First-principles data

Task: estimate the HISS result for the (110) surface of HfNb2CN2 (I4mm) (4.4 Å film) (remark: doubtful: it includes the strain energy of another functional's geometry).
Answer: E_surf 1.59 J/m2